When P6_3mc AlN with a substitutional Ge_Al concentration of 6.7×10²⁰ cm⁻³ (1.39% of Al sites) (periodic neutral impurities, r2SCAN lattice of the undoped host, spin-orbit coupling neglected) is calculated with r2SCAN (remark: not checked against measurements), the theoretical average energy of the spin-majority Ge s gap state, referenced to the valence-band maximum is 3.87 eV, the theoretical lowest energy of the majority-spin Ge s-like state in the forbidden gap, measured from the valence-band maximum is 3.76 eV, the theoretical highest energy of the majority-spin Ge s-like gap state above the top of the valence band is 3.90 eV, the filling of the majority-spin Ge s level in the gap is 100 % and the Ge weight of the majority-spin Ge s gap level is 34 %.